With DFT (PBEsol), we obtain for cesium iodide (CsI) (space group Fm-3m) (+3% biaxial strain in the (001) plane) a density of 3.664 g/cm³, a mean distance to the nearest neighbour of 3.799 Å, a shortest distance from Cs to its first shell of neighbours of 3.799 Å, a longest distance from Cs to its first shell of neighbours of 3.937 Å and a strain normal to the (001) plane of -0.612 %. Measurements on unstrained CsI (Pm-3m) find a density of 4.526 g/cm³ (given as specific gravity). Calculations on As2Ga3Sb (space group P3m1) with DFT-LDA yield a density of 5.544 g/cm³, a mean distance to the nearest neighbour of 2.459 Å, a lattice constant a of 4.078 Å, a lattice constant c of 9.998 Å and a mean distance from the Sb site to its 4 nearest neighbours of 2.569 Å.